Calculated properties

[r²SCAN] gallium zinc oxide (amorphous, 1 Ga per 2 Zn), Ga atom (bonded to 4 O; 2.46 Å from the defect) at interstitial H (charge +1; as a hydroxyl; nearest metals Zn at 2.3 Å, Zn at 2.4 Å, Ga at 2.5 Å, Zn at 2.5 Å and Zn at 2.6 Å) (remark: such values missed their lab check; a learned potential made the glass): quadrupole coupling C_Q of ⁷¹Ga = -11.1 MHz, field-gradient asymmetry η = 0.37
[a collision-limit estimate on PBE0-D3(BJ) with Lindemann falloff] gas-phase reaction Pt(CH3)2(CO)2 → Pt(CH3)2(CO) + CO (remark: not checked against measurements): log10 of an upper bound on the rate constant in s⁻¹ (300 °C, in 100 Pa of N2) = 3.3